Computed values

| compound | case | method | remark | d_min(N–C) [Å] | longest N–C bond length [Å] | length of the N–Ta bond [Å] | vertical position with respect to the top non-H surface atom prior to adsorption [Å] |
|---|---|---|---|---|---|---|---|
| bare Ru(0001) | N atom (in C8H24N4Ta; bonded to 2 C and Ta) of the adsorbed product of the step Ta(NMe2)5 → Ta(NMe2)4* + NMe2*, coverage 0.99 per nm² | r2SCAN+rVV10 | the product may have lower forms | 1.44 | 1.45 | 2.08 | 4.4 |